transition-state theory on rev-vdW-DF2//r2SCAN+rVV10 (no better than guessing on published processes) run on clean Ru(0001) vs. amorphous SiO2 with 4.1 OH/nm², initial uptake of tricarbonyl(trimethylenemethane)ruthenium after the inhibitor aniline (100 Pa; a layer with a one-molecule gap in each cell wherever it stays), gas-phase precursor at a pressure of 10 Pa (remark: this method missed its lab check on sticking probabilities; first steps on ideal surfaces, not a film's selectivity; one patch of a glass that a learned potential made; the limits are for a further step that takes 1 s or no time; the reference surface relaxed to a lower form; the slab has a lower form; this approach missed its lab check on selectivity; uptake on Ru(0001) may be too high) finished: lower limit of log10 of the uptake-rate ratio Ru(0001)/SiO2 at 250 °C = 7.9, lower limit of log10 of the uptake-rate ratio Ru(0001)/SiO2 at 350 °C = 7.5, log10(uptake rate on Ru(0001) / uptake rate on SiO2) at 250 °C, upper limit = 10.3, log10(uptake rate on Ru(0001) / uptake rate on SiO2) at 350 °C, upper limit = 11.6